DFT results

With PBEsol, we obtain for NbTaCr2C4 in Imma, no. 74 (Imma-ordered, unlike-pair fraction 46%) a formation energy from the elements of -0.23 eV atom⁻¹.